Calculated properties

an O vacancy holding two H in amorphous Ga2O3 (mean over sites) was studied in r²SCAN + transition-state theory (remark: a learned potential made the glass; not checked against measurements), where its log10 of the lowest-barrier hop's rate per second (charge 0, from two H on metals to one H on metal and a hydroxyl, at 100 °C) equals -3.7, its log10 of the lowest-barrier hop's rate per second (charge 0, from two H on metals to one H on metal and a hydroxyl, at 250 °C) equals 1.1 and its log10 of the lowest-barrier hop's rate per second (charge 0, from two H on metals to one H on metal and a hydroxyl, at 400 °C) equals 3.9.

an O vacancy holding two H in amorphous In-Ga-Zn oxide (In:Ga:Zn = 3:1:2) (mean over sites) was studied in HISS + transition-state theory with r²SCAN prefactors (remark: a learned potential made the glass; not checked against measurements; in r2SCAN it would probably ionise first at some sites), where its log10 of the lowest-barrier hop's rate per second (charge 0, H moves among the metals, at 100 °C) equals 3.2, its log10 of the lowest-barrier hop's rate per second (charge 0, H moves among the metals, at 250 °C) equals 5.9 and its log10 of the lowest-barrier hop's rate per second (charge 0, H moves among the metals, at 400 °C) equals 7.3.

O-vacancy defect in an a-In-Zn-O film composition of In:Zn = 1:3 (atomic) (mean over sites) was studied in HSE06 (relaxed in HSE06) + transition-state theory with r²SCAN prefactors (remark: a learned potential made the glass; not checked against measurements), where its log10 of the lowest-barrier hop's rate per second (charge +2, the vacancy moves, at 100 °C) equals 5.3, its log10 of the lowest-barrier hop's rate per second (charge +2, the vacancy moves, at 250 °C) equals 7.6 and its log10 of the lowest-barrier hop's rate per second (charge +2, the vacancy moves, at 400 °C) equals 8.8.

Within HISS + transition-state theory with r²SCAN prefactors, interstitial H in amorphous In-Ga-Zn oxide (In:Ga:Zn = 2:1:2) (mean over sites) (remark: a learned potential made the glass; not checked against measurements; in r2SCAN it would probably ionise first at some sites) is found to have a log10 of the lowest-barrier hop's rate per second (charge -1, H moves among the metals, at 100 °C) of 0.7, a log10 of the lowest-barrier hop's rate per second (charge -1, H moves among the metals, at 250 °C) of 4.3 and a log10 of the lowest-barrier hop's rate per second (charge -1, H moves among the metals, at 400 °C) of 6.3.

Within HSE06 + transition-state theory with r²SCAN prefactors, an O vacancy occupied by a single H atom in amorphous In-Ga-Zn-O (In:Ga:Zn = 3:2:1) (mean over sites) (remark: a learned potential made the glass; not checked against measurements; in r2SCAN it would probably ionise first at some sites) is found to have a log10 of the lowest-barrier hop's rate per second (charge +1, from H on metal to a hydroxyl, at 100 °C) of -3.0, a log10 of the lowest-barrier hop's rate per second (charge +1, from H on metal to a hydroxyl, at 250 °C) of 1.6 and a log10 of the lowest-barrier hop's rate per second (charge +1, from H on metal to a hydroxyl, at 400 °C) of 4.2.

Within HSE06 (relaxed in HSE06) + transition-state theory with r²SCAN prefactors, an O vacancy in amorphous In-Zn oxide (In:Zn = 2:1) (mean over sites) (remark: a learned potential made the glass; not checked against measurements) is found to have a log10 of the lowest-barrier hop's rate per second (charge +2, the vacancy moves, at 100 °C) of 4.6, a log10 of the lowest-barrier hop's rate per second (charge +2, the vacancy moves, at 250 °C) of 7.0 and a log10 of the lowest-barrier hop's rate per second (charge +2, the vacancy moves, at 400 °C) of 8.3.

Within DD-PBE0 + transition-state theory with r²SCAN prefactors, the V_O+H complex in a-GaZnO with Ga:Zn = 1:2 (mean over sites) (remark: a learned potential made the glass; not checked against measurements) is found to have a log10 of the lowest-barrier hop's rate per second (charge +1, H moves among the metals, at 100 °C) of -11.7, a log10 of the lowest-barrier hop's rate per second (charge +1, H moves among the metals, at 250 °C) of -4.5 and a log10 of the lowest-barrier hop's rate per second (charge +1, H moves among the metals, at 400 °C) of -0.5.

O-site vacancy in an amorphous InGaZnO4 model cooled at 270 K/ps (mean over sites) was studied in HISS + transition-state theory with r²SCAN prefactors (remark: a learned potential made the glass; not checked against measurements), where its log10 of the lowest-barrier hop's rate per second (charge +2, the vacancy moves, at 100 °C) equals 2.9, its log10 of the lowest-barrier hop's rate per second (charge +2, the vacancy moves, at 250 °C) equals 5.8 and its log10 of the lowest-barrier hop's rate per second (charge +2, the vacancy moves, at 400 °C) equals 7.3.

Within HISS + transition-state theory with r²SCAN prefactors, a molecule of H2 occupying an interstice in an amorphous oxide of In and Zn in the atomic ratio 1:1 (mean over sites beside voids) (remark: a learned potential made the glass; not checked against measurements) is found to have a log10 of the lowest-barrier hop's rate per second (charge 0, H2 moves to another place, at 100 °C) of -2.6, a log10 of the lowest-barrier hop's rate per second (charge 0, H2 moves to another place, at 250 °C) of 1.7 and a log10 of the lowest-barrier hop's rate per second (charge 0, H2 moves to another place, at 400 °C) of 4.0.

the V_O+H complex in a-InGaO with In:Ga = 3:1 (mean over sites) was studied in HISS + transition-state theory with r²SCAN prefactors (remark: a learned potential made the glass; not checked against measurements; in r2SCAN it would probably ionise first at some sites), where its log10 of the lowest-barrier hop's rate per second (charge +1, from H on metal to a hydroxyl, at 100 °C) equals -5.1, its log10 of the lowest-barrier hop's rate per second (charge +1, from H on metal to a hydroxyl, at 250 °C) equals 0.1 and its log10 of the lowest-barrier hop's rate per second (charge +1, from H on metal to a hydroxyl, at 400 °C) equals 3.1.

Within HSE06 (relaxed in HSE06) + transition-state theory with r²SCAN prefactors, H_i defect in amorphous In-Ga-Zn oxide, cation ratio In:Ga:Zn = 5:1:3 (mean over sites) (remark: a learned potential made the glass; not checked against measurements) is found to have a log10 of the lowest-barrier hop's rate per second (charge +1, the proton moves to another O, at 100 °C) of 4.0.

the V_O-2H complex in a-InGaZnO with In:Ga:Zn = 10:1:1 (mean over sites) was studied in HISS + transition-state theory with r²SCAN prefactors (remark: a learned potential made the glass; not checked against measurements; in r2SCAN it would probably ionise first at some sites), where its log10 of the lowest-barrier hop's rate per second (charge 0, H moves among the metals, at 100 °C) equals -0.7, its log10 of the lowest-barrier hop's rate per second (charge 0, H moves among the metals, at 250 °C) equals 3.2 and its log10 of the lowest-barrier hop's rate per second (charge 0, H moves among the metals, at 400 °C) equals 5.3.

interstitial hydrogen in amorphous gallium zinc oxide (Ga:Zn = 1:1) (mean over sites) was studied in DD-PBE0 + transition-state theory with r²SCAN prefactors (remark: a learned potential made the glass; not checked against measurements; in r2SCAN it would probably ionise first at some sites; a larger cell would probably lower r2SCAN's barrier at some sites), where its log10 of the lowest-barrier hop's rate per second (charge -1, from H on metal to a hydroxyl, at 100 °C) equals -5.4, its log10 of the lowest-barrier hop's rate per second (charge -1, from H on metal to a hydroxyl, at 250 °C) equals 0.0 and its log10 of the lowest-barrier hop's rate per second (charge -1, from H on metal to a hydroxyl, at 400 °C) equals 3.1.

Within DD-PBE0 + transition-state theory with r²SCAN prefactors, a H2 molecule at an interstitial site in amorphous InGaZnO with an In:Ga:Zn ratio of 1:2:1 (mean over sites beside voids) (remark: a learned potential made the glass; not checked against measurements) is found to have a log10 of the lowest-barrier hop's rate per second (charge 0, from H2 to one H on metal and a hydroxyl, at 100 °C) of 5.0, a log10 of the lowest-barrier hop's rate per second (charge 0, from H2 to one H on metal and a hydroxyl, at 250 °C) of 6.9 and a log10 of the lowest-barrier hop's rate per second (charge 0, from H2 to one H on metal and a hydroxyl, at 400 °C) of 7.9.

Within HISS + transition-state theory with r²SCAN prefactors, the V_O-2H complex in a-InGaZnO with In:Ga:Zn = 2:3:1 (mean over sites) (remark: a learned potential made the glass; not checked against measurements; in r2SCAN it would probably ionise first at some sites; a larger cell would probably lower r2SCAN's barrier at some sites) is found to have a log10 of the lowest-barrier hop's rate per second (charge 0, from two H on metals to H2, at 100 °C) of -8.4, a log10 of the lowest-barrier hop's rate per second (charge 0, from two H on metals to H2, at 250 °C) of -2.2 and a log10 of the lowest-barrier hop's rate per second (charge 0, from two H on metals to H2, at 400 °C) of 1.4.

Within HSE06 + transition-state theory with r²SCAN prefactors, interstitial hydrogen in amorphous indium gallium oxide (In:Ga = 1:2) (mean over sites) (remark: a learned potential made the glass; not checked against measurements; in r2SCAN it would probably ionise first at some sites) is found to have a log10 of the lowest-barrier hop's rate per second (charge -1, H moves among the metals, at 100 °C) of 0.9, a log10 of the lowest-barrier hop's rate per second (charge -1, H moves among the metals, at 250 °C) of 4.4 and a log10 of the lowest-barrier hop's rate per second (charge -1, H moves among the metals, at 400 °C) of 6.3.

Within HSE06 + transition-state theory with r²SCAN prefactors, interstitial H2 in a-In2O3 (mean over sites beside voids) (remark: a learned potential made the glass; not checked against measurements) is found to have a log10 of the lowest-barrier hop's rate per second (charge 0, from H2 to one H on metal and a hydroxyl, at 100 °C) of 8.0, a log10 of the lowest-barrier hop's rate per second (charge 0, from H2 to one H on metal and a hydroxyl, at 250 °C) of 9.1 and a log10 of the lowest-barrier hop's rate per second (charge 0, from H2 to one H on metal and a hydroxyl, at 400 °C) of 9.8.

the V_O-2H complex in a-InGaZnO with In:Ga:Zn = 4:1:1 (mean over sites) was studied in r²SCAN + transition-state theory (remark: a learned potential made the glass; not checked against measurements; in r2SCAN it would probably ionise first at some sites), where its log10 of the lowest-barrier hop's rate per second (charge 0, H moves among the metals, at 100 °C) equals 1.8, its log10 of the lowest-barrier hop's rate per second (charge 0, H moves among the metals, at 250 °C) equals 5.0 and its log10 of the lowest-barrier hop's rate per second (charge 0, H moves among the metals, at 400 °C) equals 6.7.

Within HSE06 (relaxed in HSE06) + transition-state theory with r²SCAN prefactors, an O vacancy holding two H in amorphous In-Ga-Zn oxide (In:Ga:Zn = 1:1:4) (mean over sites) (remark: a learned potential made the glass; not checked against measurements; a larger cell would probably lower r2SCAN's barrier at some sites) is found to have a log10 of the lowest-barrier hop's rate per second (charge 0, from two H on metals to H2, at 100 °C) of -7.9, a log10 of the lowest-barrier hop's rate per second (charge 0, from two H on metals to H2, at 250 °C) of -1.8 and a log10 of the lowest-barrier hop's rate per second (charge 0, from two H on metals to H2, at 400 °C) of 1.6.

O-vacancy defect in a-In-Ga-Zn-O of metal composition In:Ga:Zn = 1:3:6 (atomic) (mean over sites) was studied in HISS + transition-state theory with r²SCAN prefactors (remark: a learned potential made the glass; not checked against measurements), where its log10 of the lowest-barrier hop's rate per second (charge +2, the vacancy moves, at 100 °C) equals 2.3, its log10 of the lowest-barrier hop's rate per second (charge +2, the vacancy moves, at 250 °C) equals 5.4 and its log10 of the lowest-barrier hop's rate per second (charge +2, the vacancy moves, at 400 °C) equals 7.1.

Within HSE06 + transition-state theory with r²SCAN prefactors, a H2 molecule at an interstitial site in amorphous InGaZnO with an In:Ga:Zn ratio of 2:1:1 (mean over sites beside voids) (remark: a learned potential made the glass; not checked against measurements) is found to have a log10 of the lowest-barrier hop's rate per second (charge 0, from H2 to one H on metal and a hydroxyl, at 100 °C) of 5.9, a log10 of the lowest-barrier hop's rate per second (charge 0, from H2 to one H on metal and a hydroxyl, at 250 °C) of 7.6 and a log10 of the lowest-barrier hop's rate per second (charge 0, from H2 to one H on metal and a hydroxyl, at 400 °C) of 8.6.

a molecule of H2 occupying an interstice in an amorphous oxide of In and Zn in the atomic ratio 1:2 (mean over sites beside voids) was studied in DD-PBE0 + transition-state theory with r²SCAN prefactors (remark: a learned potential made the glass; not checked against measurements), where its log10 of the lowest-barrier hop's rate per second (charge 0, H2 moves to another place, at 100 °C) equals -2.9, its log10 of the lowest-barrier hop's rate per second (charge 0, H2 moves to another place, at 250 °C) equals 1.5 and its log10 of the lowest-barrier hop's rate per second (charge 0, H2 moves to another place, at 400 °C) equals 3.9.

O-vacancy defect in an a-In-Zn-O film composition of In:Zn = 1:5 (atomic) (mean over sites) was studied in HISS + transition-state theory with r²SCAN prefactors (remark: a learned potential made the glass; not checked against measurements), where its log10 of the lowest-barrier hop's rate per second (charge +2, the vacancy moves, at 100 °C) equals 3.9, its log10 of the lowest-barrier hop's rate per second (charge +2, the vacancy moves, at 250 °C) equals 6.5 and its log10 of the lowest-barrier hop's rate per second (charge +2, the vacancy moves, at 400 °C) equals 7.9.

the V_O+H complex in a-GaZnO with Ga:Zn = 2:1 (mean over sites) was studied in HSE06 + transition-state theory with r²SCAN prefactors (remark: a learned potential made the glass; not checked against measurements), where its log10 of the lowest-barrier hop's rate per second (charge +1, from H on metal to a hydroxyl, at 100 °C) equals -3.9, its log10 of the lowest-barrier hop's rate per second (charge +1, from H on metal to a hydroxyl, at 250 °C) equals 0.9 and its log10 of the lowest-barrier hop's rate per second (charge +1, from H on metal to a hydroxyl, at 400 °C) equals 3.7.